Computed values

Q: What does PBE give for a sheet of Sb3InSe2Te4 (-0.75% uniaxial strain in its plane, at right angles to a shortest lattice vector)?
A: The lateral strain ε$_{lat}$ (in-plane) is 0.168 %.

Task: estimate the PBEsol result for an ultrathin sheet of CoTiO$_2$Br$_2$ (+2% in-plane uniaxial strain perpendicular to the shortest lattice vector).
Answer: lateral strain ε$_{lat}$ (in-plane) -0.645 %

Task: estimate the PBEsol result for an ultrathin sheet of GeSe (+1.6% uniaxial strain along the shortest lattice vector).
Answer: lateral strain ε$_{lat}$ (in-plane) -1.072 %

Task: estimate the PBE result for a sheet of Hg6Si2O7 (-2.4% uniaxial strain along a shortest lattice vector).
Answer: lateral strain ε$_{lat}$ (in-plane) 0.775 %

Q: What does PBE give for an ultrathin sheet of MoTe$_2$ (+1% in-plane uniaxial strain perpendicular to the shortest lattice vector)?
A: The lateral strain ε$_{lat}$ (in-plane) is -0.556 %.

Q: What does PBE give for an ultrathin sheet of NbMoS$_3$Se (+1.5% uniaxial strain along the shortest lattice vector)?
A: The lateral strain ε$_{lat}$ (in-plane) is -0.392 %.

Q: What does PBEsol give for a sheet of Sb4S3SeTe2 (-2.4% uniaxial strain in its plane, at right angles to a shortest lattice vector)?
A: The lateral strain ε$_{lat}$ (in-plane) is 0.673 %.

Q: What does PBE give for an ultrathin sheet of ordered Sn$_{0.5}$Ge$_{0.5}$STe$_{0.5}$Se$_{0.5}$ (+1% in-plane uniaxial strain perpendicular to the shortest lattice vector)?
A: The lateral strain ε$_{lat}$ (in-plane) is -0.284 %.

Task: estimate the PBEsol result for an ultrathin sheet of ordered Cd$_{0.5}$Zn$_{0.5}$F$_2$ (+2.4% uniaxial strain along the shortest lattice vector).
Answer: lateral strain ε$_{lat}$ (in-plane) -0.858 %

Q: What does PBEsol give for an ultrathin sheet of Sb$_2$S$_3$ (+2% in-plane uniaxial strain perpendicular to the shortest lattice vector)?
A: The lateral strain ε$_{lat}$ (in-plane) is -0.271 %.

Q: What does PBE give for an ultrathin sheet of ScBiSb$_2$Se$_2$Te$_4$ (+3% uniaxial strain along the shortest lattice vector)?
A: The lateral strain ε$_{lat}$ (in-plane) is -0.674 %.

Q: What does PBEsol give for an ultrathin sheet of Mo$_3$S$_4$Te$_2$ (+1.6% uniaxial strain along the shortest lattice vector)?
A: The lateral strain ε$_{lat}$ (in-plane) is -0.354 %.